First-principles data

NiTiWO6 (space group P42nm) was studied in r²SCAN+U, where its mass per unit volume equals 6.67 g cm⁻³ and its energy above the convex hull of competing phases equals 33 meV/atom.
Fe31Cu (space group Fm-3m) was studied in r2SCAN meta-GGA, where its mass per unit volume equals 7.93 g cm⁻³, its energy above the convex hull of competing phases equals 13 meV/atom, its E_coh per atom equals 4.63 eV per atom and its electronic density of states at the Fermi level N(E_F) equals 0.70 per eV per atom.
Within r2SCAN meta-GGA, Zn2SiO5 (space group Imm2) is found to have a mass per unit volume of 3.65 g cm⁻³, an energy above the convex hull of competing phases of 115 meV/atom and an E_coh per atom of 4.60 eV per atom.
Within r2SCAN meta-GGA, RuAuBe2 (space group P4/mmm) is found to have a mass per unit volume of 11.25 g cm⁻³, an energy above the convex hull of competing phases of 75 meV/atom, an E_coh per atom of 4.58 eV per atom and an electronic density of states at the Fermi level N(E_F) of 0.43 per eV per atom.
Within r2SCAN meta-GGA, dihafnium sulfide (space group P63/mmc) is found to have a mass per unit volume of 11.11 g cm⁻³, an energy above the convex hull of competing phases of -44 meV/atom, an E_coh per atom of 6.40 eV per atom and an electronic density of states at the Fermi level N(E_F) of 0.37 per eV per atom. Experimentally, it has a density of 11 g/cm³ (x-ray).
NaYW2O8 (space group C2/m) was studied in r2SCAN meta-GGA, where its mass per unit volume equals 6.62 g cm⁻³, its energy above the convex hull of competing phases equals -37 meV/atom and its E_coh per atom equals 6.38 eV per atom.
Within r2SCAN meta-GGA, Nd2CuIn3 (space group P3m1) is found to have a mass per unit volume of 7.59 g cm⁻³, an energy above the convex hull of competing phases of 7 meV/atom and an electronic density of states at the Fermi level N(E_F) of 0.14 per eV per atom.
Within r2SCAN meta-GGA, uranium trisilicide (space group Pm-3m) is found to have a mass per unit volume of 8.20 g cm⁻³, an energy above the convex hull of competing phases of 13 meV/atom and an electronic density of states at the Fermi level N(E_F) of 0.46 per eV per atom. Measurements on it find a density of 8.3 g/cm³.
Within r²SCAN+rVV10, ordered ZnSe0.25S0.75 (space group R3m) is found to have a mass per unit volume of 4.51 g cm⁻³, an energy above the convex hull of competing phases of 9 meV/atom and an E_coh per atom of 3.26 eV per atom.
Within r2SCAN meta-GGA, Y2ScRu (space group Pnma) is found to have a mass per unit volume of 5.36 g cm⁻³, an energy above the convex hull of competing phases of 21 meV/atom, an E_coh per atom of 4.96 eV per atom and an electronic density of states at the Fermi level N(E_F) of 0.55 per eV per atom.
AuTa2S4 (space group Imm2) was studied in r2SCAN meta-GGA, where its mass per unit volume equals 7.65 g cm⁻³, its energy above the convex hull of competing phases equals 21 meV/atom, its E_coh per atom equals 5.46 eV per atom and its electronic density of states at the Fermi level N(E_F) equals 0.46 per eV per atom.
Within r²SCAN0, Ba9Ca17ScO27 (space group P3m1) is found to have a mass per unit volume of 4.71 g cm⁻³ and an energy above the convex hull of competing phases of 103 meV/atom.
Within r2SCAN meta-GGA, Sr2(O2)F2 (space group C2/m) is found to have a mass per unit volume of 4.38 g cm⁻³, an energy above the convex hull of competing phases of 22 meV/atom and an E_coh per atom of 4.98 eV per atom.
InGaSnO5 (space group P2/m) was studied in r²SCAN+rVV10, where its mass per unit volume equals 6.26 g cm⁻³, its energy above the convex hull of competing phases equals 26 meV/atom and its E_coh per atom equals 4.90 eV per atom.
Ba2CuO3 (space group Immm) was studied in r²SCAN+U, where its mass per unit volume equals 6.27 g cm⁻³ and its energy above the convex hull of competing phases equals -24 meV/atom.
BaGa2SiSe6 (space group P1) was studied in r2SCAN meta-GGA, where its mass per unit volume equals 4.80 g cm⁻³, its energy above the convex hull of competing phases equals 2 meV/atom and its E_coh per atom equals 3.81 eV per atom. When BaGa2SiSe6 (trigonal, R3) is measured, the density is 4.984 g/cm³ (calculated from X-ray cell).
Within r²SCAN+D4, TiNb2Te6 (space group C2/m) is found to have a mass per unit volume of 6.66 g cm⁻³, an energy above the convex hull of competing phases of 22 meV/atom and an electronic density of states at the Fermi level N(E_F) of 0.46 per eV per atom.
YIn3Se6 (space group R3) was studied in r2SCAN meta-GGA, where its mass per unit volume equals 5.65 g cm⁻³, its energy above the convex hull of competing phases equals 68 meV/atom and its E_coh per atom equals 3.65 eV per atom.
Within r2SCAN meta-GGA, Y3CuSi2 (space group Pnma) is found to have a mass per unit volume of 4.79 g cm⁻³, an energy above the convex hull of competing phases of -4 meV/atom, an E_coh per atom of 5.01 eV per atom and an electronic density of states at the Fermi level N(E_F) of 0.58 per eV per atom.
Within r²SCAN+rVV10, ZnAsS3 (space group C2/m) is found to have a mass per unit volume of 3.78 g cm⁻³, an energy above the convex hull of competing phases of 159 meV/atom and an E_coh per atom of 3.11 eV per atom.
Within r²SCAN+U, MgV4O10 (space group P-1) is found to have a mass per unit volume of 3.40 g cm⁻³ and an energy above the convex hull of competing phases of 52 meV/atom.
Within r2SCAN meta-GGA, LiZn2Ga (space group Fm-3m) is found to have a mass per unit volume of 5.94 g cm⁻³, an energy above the convex hull of competing phases of 70 meV/atom, an E_coh per atom of 1.98 eV per atom and an electronic density of states at the Fermi level N(E_F) of 0.19 per eV per atom.
Within r²SCAN+rVV10, Li2Ca3Zn2P4 (space group P-3m1) is found to have a mass per unit volume of 3.10 g cm⁻³, an energy above the convex hull of competing phases of 28 meV/atom and an E_coh per atom of 3.51 eV per atom.
LaRh6Ge3Si (space group P-6m2) was studied in r2SCAN meta-GGA, where its mass per unit volume equals 9.79 g cm⁻³, its energy above the convex hull of competing phases equals -27 meV/atom, its E_coh per atom equals 5.68 eV per atom and its electronic density of states at the Fermi level N(E_F) equals 0.35 per eV per atom.